With r²SCAN, we obtain for the (001) surface of BaYScTe4 (Pnma) a surface formation energy of 0.51 J m-2.
Calculations on a (112)-oriented surface of SnIrTi6O (Pmn2_1) with GGA-PBEsol yield a surface formation energy of 2.09 J m-2.
With r²SCAN, we obtain for the (0001) surface of Sn2Te3 (R-3m) a surface formation energy of 0.06 J m-2.
With r²SCAN, we obtain for a (21-30)-oriented surface of Ta2Hf3Si3B (P6_3/mcm) a surface formation energy of 2.41 J m-2.
With r²SCAN, we obtain for the (100) surface of SrCu9Si4 (I4/mcm) a surface formation energy of 1.52 J m-2.
Calculations on a (101)-oriented surface of CoFeSc (Imma) with r²SCAN yield a surface formation energy of 2.19 J m-2.
With r²SCAN, we obtain for a (0001)-oriented surface of AlV2TiB4 (P6_3/mmc) a surface formation energy of 2.59 J m-2.
Calculations on a (100)-oriented surface of WTi20Sc6C26 (Imm2) with r²SCAN yield a surface formation energy of 1.59 J m-2.
With r²SCAN, we obtain for a (221)-oriented surface of sinoite (Si2ON2) (remark: may be polar) a surface formation energy of 2.62 J m-2.
With r²SCAN, we obtain for a (10-13)-oriented surface of Ir3Ru3V2 (P-6m2) a surface formation energy of 2.83 J m-2.
With r²SCAN+rVV10, we obtain for the (151) surface of Tl3NbS4 (Fdd2) (remark: perhaps lowered by a distortion) a surface formation energy of 0.27 J m-2.
With r²SCAN, we obtain for a (100)-oriented surface of HgOs4Sb12 (Im-3) a surface formation energy of 0.67 J m-2.
With r²SCAN, we obtain for a (0001)-oriented surface of Au20Co18Ge3 (P-3) a surface formation energy of 0.66 J m-2.
With r²SCAN+rVV10, we obtain for a (100)-oriented surface of In4Mg3Se9 (C2) a surface formation energy of 0.64 J m-2.
With r²SCAN, we obtain for the (331) surface of IrSi2 (Fm-3m) a surface formation energy of 1.39 J m-2.
With r²SCAN, we obtain for the (10-11) surface of TiP-type ZrAs (P63/mmc) a surface formation energy of 1.34 J m-2.
With r²SCAN, we obtain for a (110)-oriented surface of cubic In2Ge2O7 (remark: may be polar) a surface formation energy of 1.66 J m-2.
With r²SCAN+rVV10, we obtain for a (012)-oriented surface of TiBeK2O4 (Pca2_1) a surface formation energy of 0.65 J m-2.
With r²SCAN, we obtain for a (0001)-oriented surface of AuTa36Si17C18 (P-6m2) a surface formation energy of 2.38 J m-2.
With r²SCAN+rVV10, we obtain for a (001)-oriented surface of Bi16O7SF32 (P1) a surface formation energy of 0.45 J m-2.
With r²SCAN, we obtain for a (11-21)-oriented surface of MoVTiN3 (P-6) a surface formation energy of 2.43 J m-2.
Calculations on a (0001)-oriented surface of Sb2Te (R-3m) with r²SCAN+rVV10 yield a surface formation energy of 0.19 J m-2.
With r²SCAN+rVV10, we obtain for a (10-2)-oriented surface of SiHSeF (Pm) a surface formation energy of 0.12 J m-2.
Calculations on a (211)-oriented surface of SnLa2O (I-42d) with r²SCAN yield a surface formation energy of 0.65 J m-2.